Computed values

With r2SCAN and r2SCAN+rVV10, we obtain for Ba4As2S (space group I-42d) (remark: signs depend on the cell's orientation) an electro-optical coefficient r63 of -1.64 pm/V and an electro-optical coefficient r41 of -1.63 pm/V.
Calculations on Sr3SnSe4 (space group Pmm2) with r2SCAN and r2SCAN+rVV10 (remark: signs depend on the cell's orientation) yield an electro-optical coefficient r51 of 80.6 pm/V, an electro-optical coefficient r13 of 20.4 pm/V, an electro-optical coefficient r33 of 20.0 pm/V, an electro-optical coefficient r42 of 1.35 pm/V and an electro-optical coefficient r23 of 0.81 pm/V.